| Formula | Space group | Theory | Result |
|---|---|---|---|
| ordered PdSe₁.₂₅S₀.₇₅ | R3 | DFT (r2SCAN) | density 6.619 g/cm³; mean distance to the nearest neighbour 2.352 Å; lattice constant a 8.658 Å; lattice constant c 10.63 Å; mean distance from Se to its 4 nearest neighbours 2.522 Å; mean distance from S to its 4 nearest neighbours 2.466 Å |
| Mg₂TiSnO₆ | R3 | DFT-PBEsol | density 4.789 g/cm³; mean distance to the nearest neighbour 1.973 Å; lattice constant a 5.172 Å; lattice constant c 13.97 Å; mean distance from Mg to its 6 nearest neighbours 2.114 Å |
| MgHfTiO₅ | Amm2 | DFT (r2SCAN) | density 5.602 g/cm³; mean distance to the nearest neighbour 1.953 Å; lattice constant a 10.17 Å; lattice constant b 3.859 Å; lattice constant c 9.989 Å; mean distance from Hf to its 6 nearest neighbours 2.066 Å |
| CaPbHfTiO6 | Pm | DFT-PBEsol | density 7.273 g/cm³; mean distance to the nearest neighbour 2.017 Å; lattice constant a 4.168 Å; lattice constant b 3.956 Å; lattice constant c 7.887 Å; β of the conventional cell 90.06 ° |
| CaZnF₄ | P4/mmm | DFT (r2SCAN) | density 4.250 g/cm³; mean distance to the nearest neighbour 2.227 Å; mean distance from Ca to its 8 nearest neighbours 2.307 Å; mean distance from Zn to its 8 nearest neighbours 2.211 Å |
| ordered GeTe₀.₂₅Se₀.₇₅ | R3m | DFT-PBEsol | density 5.875 g/cm³; mean distance to the nearest neighbour 2.674 Å; lattice constant a 7.974 Å; lattice constant c 10.09 Å; mean distance from Te to its 6 nearest neighbours 2.865 Å; mean distance from Se to its 6 nearest neighbours 2.859 Å |
| Nb₂W₂S₅Te₂Se | Pm | r2SCAN+D3(BJ) | density 6.875 g/cm³; mean distance to the nearest neighbour 2.492 Å; lattice constant a 5.770 Å; lattice constant b 3.300 Å; lattice constant c 13.30 Å; β of the conventional cell 90.98 ° |
| Sr₂CaReS₆ | I4/m | DFT-PBEsol | density 4.355 g/cm³; mean distance to the nearest neighbour 2.507 Å; lattice constant a 6.665 Å; lattice constant c 10.20 Å; mean distance from Sr to its 8 nearest neighbours 3.166 Å |
| In2GaAlAs3N | Pm | DFT-PBE | density 5.178 g/cm³; mean distance to the nearest neighbour 2.273 Å; lattice constant a 6.509 Å; lattice constant b 3.997 Å; lattice constant c 6.966 Å; β of the conventional cell 90.30 ° |
| HfSnS₄ | Imma | DFT-PBEsol | density 5.160 g/cm³; mean distance to the nearest neighbour 2.543 Å; lattice constant a 7.212 Å; lattice constant b 7.293 Å; lattice constant c 10.41 Å; mean distance from Hf to its 6 nearest neighbours 2.548 Å |
| CsKAgBiI₆ | F-43m | DFT-PBEsol | density 4.912 g/cm³; mean distance to the nearest neighbour 3.186 Å; lattice constant a 11.91 Å; mean distance from I to its 2 nearest neighbours 2.978 Å |
| Mg2SnGeO6 | R3 | DFT-PBE | density 5.173 g/cm³; mean distance to the nearest neighbour 1.974 Å; lattice constant a 5.181 Å; lattice constant c 13.92 Å; mean distance from Ge to its 6 nearest neighbours 1.949 Å; mean distance from Sn to its 6 nearest neighbours 2.111 Å |
| LiZnPTe2Se2 | C2 | DFT-PBEsol | density 4.534 g/cm³; mean distance to the nearest neighbour 2.373 Å; lattice constant a 8.822 Å; lattice constant b 9.512 Å; lattice constant c 6.091 Å; β of the conventional cell 132.3 ° |
| Ag₃SbO₄ | P-43n | DFT (r2SCAN) | density 6.863 g/cm³; mean distance to the nearest neighbour 2.075 Å; lattice constant a 6.270 Å; mean distance from Sb to its 4 nearest neighbours 1.905 Å |
| Al₁₂SbP₃As₈ | Cm | DFT-PBE | density 3.377 g/cm³; mean distance to the nearest neighbour 2.440 Å; lattice constant a 13.40 Å; lattice constant b 12.13 Å; lattice constant c 6.992 Å; β of the conventional cell 100.1 ° |
| TiGe₂O₆ | C222 | DFT-PBEsol | density 3.015 g/cm³; mean distance to the nearest neighbour 1.747 Å; lattice constant a 5.412 Å; lattice constant b 9.735 Å; lattice constant c 6.045 Å; mean distance from Ti to its 4 nearest neighbours 1.798 Å |
| Cs4Hg2TeS3 | Pm | DFT-PBEsol | density 4.961 g/cm³; mean distance to the nearest neighbour 2.842 Å; lattice constant a 8.121 Å; lattice constant b 4.648 Å; lattice constant c 10.26 Å; β of the conventional cell 91.46 ° |
| Mg2SnSiN4 | P21 | DFT (r2SCAN) | density 4.307 g/cm³; mean distance to the nearest neighbour 1.900 Å; lattice constant a 5.625 Å; lattice constant b 5.135 Å; lattice constant c 6.712 Å; β of the conventional cell 90.38 ° |
| Ga₃As₂N | I-4m2 | DFT-PBEsol | density 5.630 g/cm³; mean distance to the nearest neighbour 2.243 Å; lattice constant a 3.747 Å; lattice constant c 15.68 Å; mean distance from N to its 4 nearest neighbours 2.098 Å; mean distance from As to its 4 nearest neighbours 2.392 Å |
| Pr2SnGe2 | P4/mbm | DFT-PBEsol | density 7.636 g/cm³; mean distance to the nearest neighbour 2.804 Å; lattice constant a 7.394 Å; lattice constant c 4.342 Å; mean distance from Sn to its 4 nearest neighbours 2.945 Å |
| HfZrSn₂S₈ | C222 | DFT (r2SCAN) | density 4.126 g/cm³; mean distance to the nearest neighbour 2.521 Å; lattice constant a 7.075 Å; lattice constant b 12.28 Å; lattice constant c 7.076 Å; mean distance from Zr to its 6 nearest neighbours 2.562 Å |
| Hf₃Zn₂CoGa₃ | P-6 | DFT-PBEsol | density 10.81 g/cm³; mean distance to the nearest neighbour 2.541 Å; lattice constant a 6.632 Å; lattice constant c 3.767 Å; mean distance from Co to its 9 nearest neighbours 2.588 Å; mean distance from Zn to its 9 nearest neighbours 2.677 Å |
| Sc6YGaN8 | P-1 | DFT (r2SCAN) | density 4.803 g/cm³; mean distance to the nearest neighbour 2.230 Å; lattice constant a 5.561 Å; lattice constant b 6.410 Å; lattice constant c 6.414 Å; mean distance from Y to its 6 nearest neighbours 2.326 Å |
| AgPb₄ | Ccce | DFT-PBEsol | density 11.06 g/cm³; mean distance to the nearest neighbour 2.933 Å; lattice constant a 6.874 Å; lattice constant b 12.05 Å; lattice constant c 6.789 Å; mean distance from Ag to its 8 nearest neighbours 2.966 Å |